CaMnP2 (Pnma) by DFT-r2SCAN -> P–P nearest-neighbor distance 2.35 Å, nearest-neighbour bond length d(Mn–P) 2.40 Å, nearest-neighbour bond length d(Ca–P) 2.88 Å
La2PdPtO6 (#12) by DFT-r2SCAN -> average electron effective mass 1.20 m₀
BaInAl (#12) by DFT-r2SCAN -> elastic constant C46 -2.9 GPa
MgTi2Ir2CuAl2 (#115) by DFT-r2SCAN -> volume-specific absorption cross-section σ_abs/V of a small sphere in H₂O (400–700 nm) 11 μm²/μm³, volume-specific absorption cross-section σ_abs/V of a small sphere in H₂O (700–1350 nm) 1.7 μm²/μm³